r2SCAN meta-GGA predicts that LiBaPdSi (space group P4/nmm) has a density of 4.07 g/cm³, a cohesive energy of 3.55 eV/atom and a states at Fermi level of 0.61 per eV per atom.